First-principles data

With mBJ, we obtain for Li₈SnSiO₈ (space group Amm2) an average electron effective mass of 0.84 m₀.

With SevenNet-l3i5 (machine-learned potential), we obtain for AgZn₅Ga₄ intermetallic (space group R3̄m) an atomic volume of 17.0 Å3/atom.

Calculations on the tantalum phosphide TaP (space group Cmcm) with AM05 (remark: doubtful: it includes the strain energy of another functional's geometry) yield a ΔHf of -0.70 eV per atom.

With PBEsol, we obtain for MgHg₃TeSe₃ (space group Cm) an atomic volume of 29.7 Å3/atom.

Calculations on Co₄Rh intermetallic (space group I4/m) (at 16 GPa) with PBEsol+SOC yield an electronic density of states near the Fermi level (within about 0.2 eV) of 1.559 states/eV per atom, a highest spin magnetic moment among all atomic sites of 1.513 μB and a largest orbital moment magnitude on any atom of 0.064 μB.

With MACE-MPA-0 (machine-learned potential), we obtain for TaWIr₆ intermetallic (space group P6̄m2) a bulk modulus B of 396 GPa.

Calculations on C14H18Ag2Cl4N2 (space group C2/m) (-3% biaxial strain in the (001) plane) with HISS (remark: doubtful) yield an average electron effective mass of 1.71 m₀.

With PET-OMAD-S+D3(BJ) (machine-learned potential), we obtain for the scandium yttrium aluminum nitride Sc₂YAlN₄ (space group Cm) a lowest zone-center optical phonon frequency (negative if imaginary) of 187.3 cm⁻¹.

With r²SCAN, we obtain for L12 Ni₃Sn (space group Pm3̄m) (-1% biaxial strain in the (001) plane) (remark: doubtful: the average over energy may be far from the value at the Fermi level itself, and can even change the other way) an electronic density of states near the Fermi level (within about 0.2 eV) of 0.663 states/eV per atom.

With PET-OMat-S (machine-learned potential), we obtain for MoRuSi (space group Pnma) a ΔHf of -0.39 eV per atom.

With r²SCAN+rVV10, we obtain for WPbS₂Se₂ (space group P3m1) a calculated band gap of 0.00 eV.

With r²SCAN, we obtain for MgCdSi₂As₄ (space group Aem2) a ΔHf of -0.27 eV per atom.

Calculations on Co₂MnPd intermetallic (space group P4/nmm) with r²SCAN (remark: doubtful) yield an orbital moment of the most magnetic element of 0.013 μB.

Calculations on the tungsten titanium tantalum oxide WTiTa₂O₈ (space group Cm) with r²SCAN yield a ΔHf of -2.76 eV per atom.

With LDA, we obtain for MoSi2-type Cr₂Al (+1.5% uniaxial strain along [001]) an atomic volume of 12.0 Å3/atom.

Calculations on CsCl-type BaO with r²SCAN yield a harmonic mean of the directional hole effective masses of 0.940 m₀.